DFT results

Task: estimate the DFT-LDA result for the (11-20) surface of KIrF6 [R-3m] (7.6 Å film) (remark: doubtful: it includes the strain energy of another functional's geometry).
Answer: surface energy 0.2 J/m²